Computed values

With rVV10, we obtain for Zr5SSe9 (P3m1, trigonal) an E_form of -1.35 eV/atom.
Calculations on Ru8Cu (I4/mmm) with DFT-HSE06 yield an E_form of 0.18 eV/atom.
Calculations on Hg3Sn2Se2Te3 (C2/m) with DFT (LDA) yield an E_form of -0.23 eV/atom.
Calculations on calcium cadmium oxide (Ca3CdO4) (Pmmm, orthorhombic) with RPA@r2SCAN yield an E_form of -2.75 eV/atom.
With SevenNet-l3i5 (machine-learned potential), we obtain for W2V3C2N3 (R3m, rhombohedral) an E_form of -0.40 eV/atom.
Calculations on NaSrGeNbO6 (F-43m, cubic) with BEEF-vdW yield an E_form of -2.42 eV/atom.
Calculations on ZnLi7 intermetallic (Fm-3m, cubic) with SevenNet-0 (machine-learned potential) yield an E_form of -0.02 eV/atom.
Calculations on niobium molybdenum tungsten selenide (Nb2MoWSe10) (P-4m2, tetragonal) with DFT-PBEsol yield an E_form of -0.14 eV/atom.
With rSCAN, we obtain for RhNi2Pt2 (C2/m) (remark: doubtful: it includes the strain energy of another functional's geometry) an E_form of -0.06 eV/atom.
Calculations on VNi2Ga (P21/m) with SevenNet-l3i5 (machine-learned potential) yield an E_form of -0.25 eV/atom.
With DFT-PBEsol, we obtain for Ag2ZnSiTe3S (P1, triclinic) an E_form of -0.21 eV/atom.
With optPBE-vdW, we obtain for BiSb3Se3 (R-3m, rhombohedral) an E_form of -0.24 eV/atom.
With DFT-PBEsol, we obtain for B2NP (Pmn2_1, orthorhombic) an E_form of -0.41 eV/atom.
Calculations on LiNbCoAl intermetallic (F-43m, cubic) with DFT (LDA) yield an E_form of -0.40 eV/atom.
Calculations on BaSbAs (P21/m) with DFT (LDA) (remark: doubtful: it includes the strain energy of another functional's geometry) yield an E_form of -0.81 eV/atom.
Calculations on Mg3Si2GeP6 (C2) with DFT-r2SCAN yield an E_form of -0.40 eV/atom.
Calculations on platinum selenide (PtSe2) (Pa-3, cubic) with vdW-DF2 (remark: doubtful: it includes the strain energy of another functional's geometry) yield an E_form of 0.06 eV/atom.
Calculations on Pb2STe (C2/m, monoclinic) with RPA@r2SCAN yield an E_form of -0.56 eV/atom.
Calculations on Sc4Ir3 intermetallic (R-3m, rhombohedral) with vdW-DF2 (remark: doubtful: it includes the strain energy of another functional's geometry) yield an E_form of -1.04 eV/atom.
Calculations on FePt3Ni4 intermetallic (Immm, orthorhombic) with MS-B86bl (remark: doubtful: it includes the strain energy of another functional's geometry) yield an E_form of -0.18 eV/atom.
With DFT-HSE06, we obtain for Ag4Cu3Al (I4/mmm) (remark: doubtful: it includes the strain energy of another functional's geometry) an E_form of 0.02 eV/atom.
Calculations on RuCu11 (C2/m) with DFT-r2SCAN yield an E_form of 0.08 eV/atom.
Calculations on PtCu5 (P2/m) with DFT-PBEsol yield an E_form of -0.07 eV/atom.
Calculations on TaTcIrAl intermetallic (P4_2/mmc, tetragonal) with PET-OMAD-S (machine-learned potential) yield an E_form of -0.63 eV/atom.
With r2SCAN+SOC, we obtain for chalcopyrite-type SnZnSb2 (remark: doubtful: it includes the strain energy of another functional's geometry) an E_form of -0.11 eV/atom.
With MACE-MPA-0 (machine-learned potential), we obtain for SnCdSeTe (Amm2, orthorhombic) (remark: doubtful: it includes the strain energy of another functional's geometry) an E_form of -0.27 eV/atom.
With MACE-MPA-0 (machine-learned potential), we obtain for CoPd4Sn5 intermetallic (P4/mmm, tetragonal) an E_form of -0.26 eV/atom.
Calculations on MgHg5S3Te3 (P3m1) with DFT-r2SCAN (remark: doubtful) yield an E_form of -0.32 eV/atom.
Calculations on CuBaPS4 (I-4, tetragonal) with SevenNet-l3i5 (machine-learned potential) yield an E_form of -0.84 eV/atom.
With DFT-r2SCAN, we obtain for tantalum niobium phosphide (TaNbP2) (P3m1, trigonal) an E_form of -0.22 eV/atom.
Calculations on molybdenum titanium gallium carbide (MoTiGaC) (P-3m1, trigonal) with DFT-r2SCAN yield an E_form of -0.55 eV/atom.
Calculations on Ti10Mn8FeMo intermetallic (I4/mmm, tetragonal) with MACE-MPA-0 (machine-learned potential) yield an E_form of -0.27 eV/atom.